Compound; Case; Theory; Remark; Result
the reaction CH3CCH2* → CH3CCH* + H* on Al-terminated θ-CuAl2(001); -; harmonic transition-state theory on RPBE//rev-vdW-DF2; -; "decadic logarithm of the forward rate coefficient in s⁻¹ at 200 °C 2.5; decadic logarithm of the forward rate coefficient in s⁻¹ at 300 °C 4.4; decadic logarithm of the forward rate coefficient in s⁻¹ at 400 °C 5.8; log10 of the reverse rate coefficient in s⁻¹ per surface site at 300 °C, for unit coverages of the reacting species 7.0"
reaction NH* + O* → OH* + N* on Si-terminated ZrSi2(021) (axes c < a < b); -; harmonic transition-state theory on r2SCAN+rVV10//rev-vdW-DF2; the same calculation in rev-vdW-DF2 missed its lab check on barriers; "log10 of the forward rate constant in site⁻¹ s⁻¹ at 200 °C and unit coverages 1.5; log10 of the forward rate constant in site⁻¹ s⁻¹ at 300 °C and unit coverages 3.5; log10 of the forward rate constant in site⁻¹ s⁻¹ at 400 °C and unit coverages 4.9; log10 of the reverse rate coefficient in s⁻¹ per surface site at 300 °C, for unit coverages of the reacting species 8.2"
conversion of adsorbed RuCl₂ and adsorbed hydrogen into adsorbed RuCl and adsorbed HCl on Ru(0001); -; harmonic transition-state theory on RPBE//rev-vdW-DF2; only an estimate, as no saddle converged; "log10 of the forward rate constant in site⁻¹ s⁻¹ at 200 °C and unit coverages 0.9; log10 of the forward rate constant in site⁻¹ s⁻¹ at 300 °C and unit coverages 3.5; log10 of the forward rate constant in site⁻¹ s⁻¹ at 400 °C and unit coverages 5.3; log10 of the reverse rate coefficient in s⁻¹ per surface site at 300 °C, for unit coverages of the reacting species 13.1"
the reaction CH3CC(O)CCHCHC* → CH2CC(O)CCHCHC* + H* on Ir(111); -; harmonic transition-state theory on optB88-vdW//rev-vdW-DF2; the same calculation in rev-vdW-DF2 missed its lab check on barriers; "decadic logarithm of the forward rate coefficient in s⁻¹ at 200 °C 10.6; decadic logarithm of the forward rate coefficient in s⁻¹ at 300 °C 11.1; decadic logarithm of the forward rate coefficient in s⁻¹ at 400 °C 11.5; log10 of the reverse rate coefficient in s⁻¹ per surface site at 300 °C, for unit coverages of the reacting species 7.4"
reaction Ru(CH3C(O)CC(CH3)O)* → Ru* + CH3C(O)CC(CH3)O* on Ru/Si-terminated CsCl-type RuSi(110); -; harmonic transition-state theory on rev-vdW-DF2; "this method missed its lab check on barriers; the saddle has no imaginary mode on a rigid slab"; "decadic logarithm of the forward rate coefficient in s⁻¹ at 200 °C 5.3; decadic logarithm of the forward rate coefficient in s⁻¹ at 300 °C 6.6; decadic logarithm of the forward rate coefficient in s⁻¹ at 400 °C 7.5; log10 of the reverse rate coefficient in s⁻¹ per surface site at 300 °C, for unit coverages of the reacting species 11.4"
Langmuir–Hinshelwood step RhCl₃* + SiCl₃* → RhCl₂* + SiCl₄* on the Si termination of RhSi(011) (structure type MnP, lattice constants b < a < c); -; harmonic transition-state theory on RPBE//rev-vdW-DF2; further bonds break past the saddle; "log10 of the forward rate constant in site⁻¹ s⁻¹ at 200 °C and unit coverages 0.4; log10 of the forward rate constant in site⁻¹ s⁻¹ at 300 °C and unit coverages 2.6; log10 of the forward rate constant in site⁻¹ s⁻¹ at 400 °C and unit coverages 4.1; log10 of the reverse rate coefficient in s⁻¹ per surface site at 300 °C, for unit coverages of the reacting species 3.2"
reaction SiBr* + H* → HBr* + Si* on Si-terminated tetragonal MoSi₂(112); -; harmonic transition-state theory on RPBE//rev-vdW-DF2; the surface itself rearranges; "log10 of the forward rate constant in site⁻¹ s⁻¹ at 200 °C and unit coverages 0.3; log10 of the forward rate constant in site⁻¹ s⁻¹ at 300 °C and unit coverages 2.6; log10 of the forward rate constant in site⁻¹ s⁻¹ at 400 °C and unit coverages 4.1"
reaction Al(C2H5)(Cp)* → Al(C2H5)* + (Cp)* on Al-terminated γ-TiAl(110); -; harmonic transition-state theory on rev-vdW-DF2; "this method missed its lab check on barriers; no saddle was found on the path"; "decadic logarithm of the forward rate coefficient in s⁻¹ at 200 °C 12.2; decadic logarithm of the forward rate coefficient in s⁻¹ at 300 °C 12.5; decadic logarithm of the forward rate coefficient in s⁻¹ at 400 °C 12.7; log10 of the reverse rate coefficient in s⁻¹ per surface site at 300 °C, for unit coverages of the reacting species 9.6"
the reaction SiClI2* → SiI2* + Cl* on Si-terminated NiSi2(111); -; harmonic transition-state theory on r2SCAN+rVV10//rev-vdW-DF2; "the same calculation in rev-vdW-DF2 missed its lab check on barriers; a reactant or product has no intact minimum"; "decadic logarithm of the forward rate coefficient in s⁻¹ at 200 °C 3.8; decadic logarithm of the forward rate coefficient in s⁻¹ at 300 °C 5.4; decadic logarithm of the forward rate coefficient in s⁻¹ at 400 °C 6.5"
Me-amd* + H₂O₂* → HMe-amd* + OOH* on the Ni(111) surface; HMe-amd: N,N'-dimethylacetamidine, Me-amd: N,N'-dimethylacetamidinate; harmonic transition-state theory on rev-vdW-DF2; "this method missed its lab check on barriers; a reactant or product has no intact minimum"; "log10 of the forward rate constant in site⁻¹ s⁻¹ at 200 °C and unit coverages 12.1; log10 of the forward rate constant in site⁻¹ s⁻¹ at 300 °C and unit coverages 12.0; log10 of the forward rate constant in site⁻¹ s⁻¹ at 400 °C and unit coverages 12.0"
the reaction CNH* → NH* + C* on Ni/Si-terminated NiSi(010) (axes b < a < c); -; harmonic transition-state theory on rev-vdW-DF2; this method missed its lab check on barriers; "decadic logarithm of the forward rate coefficient in s⁻¹ at 200 °C 1.8; decadic logarithm of the forward rate coefficient in s⁻¹ at 300 °C 3.8; decadic logarithm of the forward rate coefficient in s⁻¹ at 400 °C 5.2; log10 of the reverse rate coefficient in s⁻¹ per surface site at 300 °C, for unit coverages of the reacting species -3.1"
PH* → H* + P* on Co/Si-terminated CoSi(100); -; harmonic transition-state theory on optB88-vdW//rev-vdW-DF2; the same calculation in rev-vdW-DF2 missed its lab check on barriers; "decadic logarithm of the forward rate coefficient in s⁻¹ at 200 °C 13.0; decadic logarithm of the forward rate coefficient in s⁻¹ at 300 °C 13.1; decadic logarithm of the forward rate coefficient in s⁻¹ at 400 °C 13.1; log10 of the reverse rate coefficient in s⁻¹ per surface site at 300 °C, for unit coverages of the reacting species 12.4"
the reaction IrH(CO)3* → Ir(CO)3* + H* on Al/Ir-terminated IrAl(110); -; harmonic transition-state theory on rev-vdW-DF2; this method missed its lab check on barriers; "decadic logarithm of the forward rate coefficient in s⁻¹ at 200 °C 12.7; decadic logarithm of the forward rate coefficient in s⁻¹ at 300 °C 12.8; decadic logarithm of the forward rate coefficient in s⁻¹ at 400 °C 12.9; log10 of the reverse rate coefficient in s⁻¹ per surface site at 300 °C, for unit coverages of the reacting species 7.6"
the reaction Rh(CH2CHCHCH2)(Cp)* + O* → Rh(cyclo[CCHCHCHCH])(CH2CHCHCH2)* + OH* on Rh(211); -; harmonic transition-state theory on RPBE//rev-vdW-DF2; DFT didn't follow the whole path; "log10 of the forward rate constant in site⁻¹ s⁻¹ at 200 °C and unit coverages -4.3; log10 of the forward rate constant in site⁻¹ s⁻¹ at 300 °C and unit coverages -1.2; log10 of the forward rate constant in site⁻¹ s⁻¹ at 400 °C and unit coverages 0.9; log10 of the reverse rate coefficient in s⁻¹ per surface site at 300 °C, for unit coverages of the reacting species -11.1"
CH₃C(CH₃)NH* → CH₃C(CH₃)N* + H* on the Al-terminated Al₃Ta(110) surface; -; harmonic transition-state theory on r2SCAN+rVV10//rev-vdW-DF2; "the same calculation in rev-vdW-DF2 missed its lab check on barriers; a structure isn't fully relaxed; the program warned about an electronic state"; "decadic logarithm of the forward rate coefficient in s⁻¹ at 200 °C 3.2; decadic logarithm of the forward rate coefficient in s⁻¹ at 300 °C 4.9; decadic logarithm of the forward rate coefficient in s⁻¹ at 400 °C 6.1; log10 of the probability of reaction per surface impingement from the gas at 300 °C -0.7"
the reaction SiBr3I* → SiBr3* + I* on Si-terminated C49-TiSi2(021) (axes a < c < b); -; harmonic transition-state theory on RPBE//rev-vdW-DF2; the reactant is unbound in this method, so this means little; "decadic logarithm of the forward rate coefficient in s⁻¹ at 200 °C 11.7; decadic logarithm of the forward rate coefficient in s⁻¹ at 300 °C 11.8; decadic logarithm of the forward rate coefficient in s⁻¹ at 400 °C 11.9"